Simulation summary

Crystal	Symmetry	Functional	Remark	Magnetization M [μ_B/atom]
LiIn2SbO6	P2_1, monoclinic	r²SCAN	-	0.00
InOF	P42/m	r²SCAN	-	0.00
SrCr2As2	I4/mmm, tetragonal	GGA-PBE	-	0.00
Li2VO3	C2/m, monoclinic	r2SCAN+U	-	0.00
Pr2InSb4	P-4m2	GGA-PBEsol	4f moments left out	0.00
Na3TlO2	Pnma	r²SCAN	-	0.00
Ra2AcBiO6	Fm-3m	GGA-PBEsol	-	0.00
KTm(SO4)2	C2/m	r²SCAN	4f moments left out	0.00
AgPbF8	P-1, triclinic	r²SCAN	-	0.00
FePt(CN)2	R-3m, rhombohedral	r²SCAN	-	0.00
KAu3Ga2	P6/mmm, hexagonal	r²SCAN	-	0.00
SrSiAs2	I-42d	r2SCANh	-	0.00
IrOs2O6	P2_1/c, monoclinic	r²SCAN	-	0.00
MoSi2-type Zr2Pd	I4/mmm, tetragonal	GGA-PBE	-	0.00
Co3Zn	P63/mmc	GGA-PBE	-	1.17
TlPb2Te4	R-3m, rhombohedral	r2SCAN+rVV10	-	0.00
TlCu2InS4	I-4	r²SCAN	-	0.00
α-MnO2	-	r2SCAN+rVV10	-	0.00
WRu8Pt	Amm2, orthorhombic	r²SCAN	-	0.00
Ag2AlSiO4	P1	r²SCAN	-	0.00
Li10Pd2O7	I-4m2	r²SCAN	-	0.00
Li2PtH6	Fm-3m, cubic	r²SCAN	-	0.00
BaBe3Te4	Ama2, orthorhombic	r2SCAN+rVV10	-	0.00
RbBe2F5	R3, rhombohedral	r²SCAN	-	0.00
K2BaSiO4	I4/mcm, tetragonal	r²SCAN	-	0.00
RhOCl2	Immm, orthorhombic	r2SCAN+rVV10	the magnetic order is undecided	0.00
Li5Ni2NbO8	Pc, monoclinic	r²SCAN	the magnetic order is undecided	0.00
Hf2VW3	R-3m	GGA-PBE	-	0.00
CaScFeGa6	F-43m, cubic	r²SCAN	-	0.24
Mg2TaN3	Imm2, orthorhombic	GGA-PBE	-	0.00
CsMnPd3As2	Pnma	r2SCAN+rVV10	-	0.00
Sc2Rh7Zn7	R-3m	r²SCAN	-	0.00